DFT results

Compound & Case & Functional & Time at which the potential energy reaches its maximum [fs] & Displacement of the primary knock-on atom from its lattice site at maximum potential energy [Å] & Minimum Se–Se distance reached in the cell [Å] & Se–W distance of closest approach in the simulation cell [Å] & Minimum W–W distance reached in the cell [Å] \\
\hline
WSe2 & recoiling W atom, 2H polytype, bonded to 6 Se, 150-atom cell at 0 K, at r2SCAN+rVV10's lattice, kicked along [0.69 0.31 -1 -0.51], 31° from pointing at a bonded neighbour, on a line that passes 1.3 Å from the Se atom 2.2 Å ahead, one trajectory after a recoil of 27.1 eV & r2SCAN molecular dynamics & 108.4 & 3.12 & 2.29 & 1.92 & 2.36 \\